At the DFT (r2SCAN) level, a Zn atom (bonded to 5 O; 3.58 Å from the defect) at interstitial H (charge -1; as H on metal; nearest metals In at 1.9 Å, In at 1.9 Å, In at 2.5 Å, In at 3.1 Å and In at 3.4 Å) in amorphous In-Zn oxide (In:Zn = 2:1) (remark: such values missed their lab check; a learned potential made the glass; the structure isn't a minimum in HSE06; usually not the lowest form at this charge; includes a lasting rearrangement of the glass) shows a ⁶⁷Zn quadrupole coupling C_Q (eQV_zz/h) of -17.0 MHz and an EFG asymmetry parameter η of 0.76.
At the LAK ΔSCF on r2SCAN geometries level, an O atom (neighbours Zn at 1.92 Å (which has 3 O), Zn at 1.98 Å (4 O), Zn at 1.99 Å (4 O), Zn at 2.04 Å (4 O)) in a-Ga-Zn-O (cation ratio Ga:Zn = 1:2) (melt-quench model no. 7, without defects) (remark: not checked against measurements; a learned potential made the glass) shows an O 1s core-level binding energy shift relative to the O average in the defect-free film of 0.34 eV.